DFT results

| compound | system | theory | remark | Franck–Condon level for the 0 → +1 charge change, measured up from the VBM of orthorhombic HfO2 [eV] | Franck-Condon relaxation energy in charge state +1 after the vertical transition from 0 [eV] | total mass-weighted displacement, +1/0 [amu^½ Å] |
|---|---|---|---|---|---|---|
| H atom in an interstitial position near the boundary between orthorhombic HfO2(100) and amorphous Al2O3 | d = 3.5 Å from interface 1 into a-Al2O3, bonding: 1 O (q = +1), 2 Al (q = -1) | hybrid DFT (HSE06) | one site in one model; a metastable level; its depth differs with its charge; this method missed its lab check; includes rebonding | 0.57 | 5.20 | 8.2 |